At the r2SCAN ΔSCF on r2SCAN+rVV10 geometries level, a C atom (in C2H5S; bonded to 2 H, C and S) of reacted EtSH (split into C2H5S (on Y) and H (on O)) on fluorinated bixbyite Y2O3(111) at a bridging F coverage of 3.1 nm⁻² (θ = 0.52 nm⁻²) (remark: its lab check passed, but had no case like this; other products may be lower) shows a BE(C 1s) relative to E_vac of the surface prior to adsorption (single-line experimental calibration) of 289.99 eV. According to r2SCAN ΔSCF on r2SCAN+rVV10 geometries, a C atom (bonded to 2 H and 2 C) of intact adsorbed (3-dimethylaminopropyl)dimethylindium on clean (111) surface of copper (θ = 1.14 nm⁻²) (remark: its lab check passed, but had no case like this; partly dissociated, with a bond stretched by over 18%; at best metastable, as a reacted form is lower) has a BE(C 1s) relative to the Fermi edge with single-line experimental calibration of 284.26 eV. At the HSE06 ΔSCF on r2SCAN+rVV10 geometries level, a C atom (bonded to 3 H and C; one of 6 alike) of intact adsorbed W(NtBu)2(NMe2)2 on a-Al2O3 functionalized with OH at 7.2 groups/nm² (θ = 0.45 nm⁻²) (remark: its lab check passed, but had no case like this; one small patch, and a learned potential made the glass; the surface is metastable, as it has a lower form; at best metastable, as a reacted form is lower) shows a BE(C 1s) relative to E_vac of the surface prior to adsorption (single-line experimental calibration) of 289.95 eV. At the HSE06 ΔSCF on r2SCAN+rVV10 geometries level, a C atom (in a molecule with no bond to the surface; bonded to 2 H, N and C; one of 2 alike) of intact adsorbed HNEt2 on a-SiO2 functionalized with OH at 4.1 groups/nm² (θ = 0.69 nm⁻²) (remark: its lab check passed, but had no case like this; one small patch, and a learned potential made the glass; the surface is metastable, as it has a lower form; at best metastable, as a reacted form is lower) shows a BE(C 1s) relative to E_vac of the surface prior to adsorption (single-line experimental calibration) of 291.16 eV. According to HSE06 ΔSCF on r2SCAN+rVV10 geometries, a C atom (in C2H5; bonded to 3 H and C) of reacted AlEt3 (split into C4H11AlO (with OH from the slab, with no bond to the surface) and C2H5 (on Si)) on Si0.5Ge0.5(100) with OH and H coadsorbed at the Si and Ge sites, respectively, of every dimer, on alternate sides of the row (θ = 0.82 nm⁻²) (remark: its lab check passed, but had no case like this; one random arrangement of the alloy; other products may be lower) has a BE(C 1s) relative to E_vac of the surface prior to adsorption (single-line experimental calibration) of 289.17 eV. At the r2SCAN ΔSCF on r2SCAN+rVV10 geometries level, a C atom (bonded to H, 2 C and Ru; one of 3 alike) of intact adsorbed RuCp2 on bare C54-phase TiSi2(001) (θ = 0.64 nm⁻²) (remark: its lab check passed, but had no case like this; the thin slab distorts; the surface is metastable, as it has a lower form; partly dissociated, with a bond stretched by over 18%; a bond of the surface opens) shows a BE(C 1s) relative to the Fermi edge with single-line experimental calibration of 284.20 eV. At the r2SCAN ΔSCF on r2SCAN+rVV10 geometries level, a C atom (bonded to 3 H and C; one of 2 alike) of intact adsorbed acetylacetone (enol) on clean Cu2O(111) surface (θ = 0.81 nm⁻²) (remark: its lab check passed, but had no case like this; another termination may be more stable; the surface is metastable, as it has a lower form; includes a rearrangement of the slab) shows a BE(C 1s) relative to E_vac of the surface prior to adsorption (single-line experimental calibration) of 290.51 eV. At the r2SCAN ΔSCF on r2SCAN+rVV10 geometries level, a C atom (in C3CoNO4; bonded to O and Co, and to Ir of the surface) of reacted Co(CO)3(NO) (split into C2CoNO3 (on Ir) and CO (on Ir and O)) on Ir(111) with one fcc-bound O atom per four top-layer Ir atoms (2×2 periodicity) (θ = 0.98 nm⁻²) (remark: its lab check passed, but had no case like this; other products may be lower) shows a BE(C 1s) relative to the Fermi edge with single-line experimental calibration of 285.62 eV.